Simulation summary

## Li2HgGeS2Te2 (#5)
optPBE-vdW results
formation energy: -0.64 eV/atom

## Ir2CuZn4 (#65)
r2SCAN meta-GGA results
formation energy: -0.27 eV/atom

## Sr2CdP2 (#36)
MS0 results
formation energy: -0.99 eV/atom

## ZrGaCd2 (#139)
GGA-PBEsol results
formation energy: -0.18 eV/atom